The point defect Mo_{Rh} in RhSi (rhodium silicide) (Pnma, #62) was studied in RPBE on r2SCAN geometries (remark: not checked against measurements), where its dissolution energy of Mo with elemental bulk Mo and Rh as reference states equals 1.84 eV.